Simulation summary

1. Ta2W2VC5 in I4/mmm, (110) surface, 4.4 Å film: PET-OMAD-S (machine-learned potential) specific surface energy 1.40 J m-2
2. Al11Co in P-3m1, neutral Al antisite on the Co site (Al_{Co}), 48-atom host supercell: PBEsol+SOC DOS within ~0.4 eV of EF 0.445 states/eV per atom, largest local magnetic moment (spin contribution) 0.291 μ_B, highest atom-resolved orbital moment mL in absolute value 0.012 μ_B
3. GaAlAg2Te4 in P2_1: PET-OMat-S (machine-learned potential) GH 14.70 GPa, aggregate Young's modulus Y (VRH) 38.30 GPa, frequency of the highest optical mode at Γ in the computed cell 317.6 cm-1, ΔH_mix relative to AgGaTe2 (P21/c) and AgAlTe2 (P21/c) -0.217 meV atom⁻¹, ν_VRH 0.303, speed of sound (longitudinal, polycrystalline) 3.075 km s⁻¹
4. Pd3ZnIr4La4 in P2/m: DFT-PBEsol incompressibility 149 GPa
5. NbTi (001) surface in P4/nmm, slab thickness = 12.9 Å: DFT-PBEsol DOS within ~0.2 eV of EF 1.438 states/eV per atom
6. Mn2AgAl3 in P4/mmm: DFT-PBEsol DOS within ~0.2 eV of EF 0.494 states/eV per atom, degree of spin polarisation around EF -26.30 %, GH 59.81 GPa, aggregate Young's modulus Y (VRH) 155.5 GPa, second-order elastic constant C11 271.5 GPa, second-order elastic constant C12 50.81 GPa
7. CrSr2BaF8 in P-1, neutral Sr vacancy defect (Vac_{Sr}), 36-atom host supercell: r2SCAN+rVV10 calculated maximum bandgap in the neighbourhood of the Fermi energy 1.928 eV, calculated highest occupied to lowest unoccupied eigenvalue gap 1.928 eV
8. AlNa3As2 in Ibam, Sn-for-As substitution (Sn_{As}), 1 in every 16 substituted: PET-OMat-S (machine-learned potential) substitutional energy 1.78 eV
9. Bi2La3Se, (10-10) surface slab, thickness ≈ 12 Å, indices referred to the ordered cell, Mo substituted for the outermost Bi: DFT-PBEsol net spin moment 0.10 μB per atom
10. Yb9Si14Ge in R3: DFT-r2SCAN (remark: doubtful) DOS within ~0.4 eV of EF 4.055 states/eV per atom
11. ZnMoNb2 (110) surface in P4/mmm, slab thickness = 9.2 Å: DFT-HSE06 DOS within ~0.2 eV of EF 0.609 states/eV per atom
12. Sr2H3B5O11 in C2, neutral B vacancy (site 3 of 3), 42-atom cell: AK13 total spin magnetic moment of the cell 1 μ_B, largest local magnetic moment (spin contribution) 0.694 μ_B